First-principles data

* bare anatase TiO2(101), surface Ti atom (bonded to 5 O, and to F of the adsorbate; 0.8 Å below the adsorbate-free surface's top heavy atom) beside intact adsorbed HF, coverage 0.86 per nm²: PBEsol ΔSCF on r2SCAN+rVV10 geometries (remark: its lab check passed, but had no case like this; its calibration, in a metal, may not carry over; less sure for a transition metal in a compound) Ti 2p3/2 binding energy (referenced to the vacuum level of the adsorbate-free surface, calibrated to one measured line) 463.02 eV